crystal & space group & system & method & remark & result \\
\hline
scandium trialuminide (Al₃Sc) & Pm3̄m & L12 structure, under a constant hydrostatic tension of 2 GPa, in tension along [100], other stresses relaxed, stress and strain counted from the hydrostatic state & RPBE & past the first instability in r2SCAN & tensile Cauchy stress σ at a strain of 27.5% 14.3 GPa; tensile Cauchy stress σ at a strain of 30% 14.3 GPa; tensile Cauchy stress σ at a strain of 32.5% 14.1 GPa; tensile Cauchy stress σ at a strain of 35% 13.8 GPa \\
interstitial O close to the interfaces between SiO₂ and both polar basal faces of 4H-SiC (model 3) & - & 0.3 Å into the 4H-SiC from interface 1, the Si face, (0001), of 4H-SiC against SiO2, bonded to 2 Si at charge 0, bonded to 2 Si at charge -2 & TASK & one site in one model; a metastable level in HSE06; its depth differs with its charge; the same calculation in HSE06 missed its lab check & -1/-2 trap level above the valence band edge of 4H-SiC 0.54 eV \\